Computed values

Within LAK on r2SCAN geometries, an O atom (bonded to 2 In and 2 Zn; 2.60 Å from the defect) at an O vacancy holding one H (charge -1; as H on metal; the missing O was bonded to 3 In and 1 Zn; nearest metals Zn at 1.6 Å, In at 2.0 Å, In at 2.3 Å, In at 2.5 Å and Ga at 3.6 Å) in amorphous InGaZnO4 (remark: such values missed their lab check; a learned potential made the glass; metals trap two of the electrons, and in HSE06 such forms are almost never as stable as charge +1) is found to have a C_Q(¹⁷O) of -2.11 MHz.